V3Mo2Rh in P4/mmm, (101) surface, 8.6 Å thick film / HSE06 hybrid DFT / N(E) within ~0.2 eV of E_F 0.612 states/eV per atom
BaMg2P2 in I4/mmm, Te substitutional on P (Te_P), substituted fraction x = 1/18 / r2SCAN meta-GGA / cell length a 4.256 Å / unit-cell parameter c 13.50 Å / average distance from the dopant site to its 4 nearest neighbors 2.855 Å / atomic volume change ΔΩ/Ω_0 1.342 %
MnFeGe in Pmmn, (010) surface, 9.4 Å thick film / HSE06 hybrid DFT / net magnetization 2.22 μB per atom
GeSiC in Cm, P substitutional on C (P_C) (site 1 of 2), substituted fraction x = 1/12 / r2SCAN meta-GGA / substitutional energy -0.20 eV
ZnO (zinc oxide) in P3m1, neutral O interstitial (O_i), O-rich case, periodic cell with 30 atoms / WC (remark: doubtful: it includes the strain energy of another functional's geometry) / formation energy 1.77 eV
GdScSi in I4/mmm / r2SCAN meta-GGA / net magnetization 2.69 μB per atom
Cu2HfAs2 in P-3m1 / r2SCAN meta-GGA / cell length a 3.921 Å / unit-cell parameter c 6.351 Å / D_calc 8.944 g/cc / avg. NN distance r_NN 2.470 Å / average distance from Hf to its 6 nearest neighbors 2.737 Å
Ga3PAsSb in P2_1, Te substitutional on Sb (Te_Sb), substituted fraction x = 1/8 / HSE06 hybrid DFT (remark: doubtful) / substitutional energy 0.62 eV
La3Cu2Zn7 in C2/m / r2SCAN meta-GGA / calculated energy band gap 0.00 eV
Ti3Cr2Si3 in P6_3/mcm / DFT-LDA (remark: doubtful: the average over energy may be far from the value at the Fermi level itself, and can even change the other way) / N(E) within ~0.4 eV of E_F 0.805 states/eV per atom
Fe3Pt2, (001) slab, film thickness ~9 Å, {100}-oriented with respect to the parent cubic axes, Ru in place of the outermost Fe / vdW-DF-cx+SOC / work function 5.41 eV
CrNi3Te4 in P-43m, neutral Cr on the Te site (Cr_Te), 32 atoms/cell / r2SCAN meta-GGA / N(E) within ~0.4 eV of E_F 0.680 states/eV per atom / spin polarization near E_F 7.82 % / total spin magnetic moment of the cell 10.81 μB / highest spin moment of any atom 3.976 μB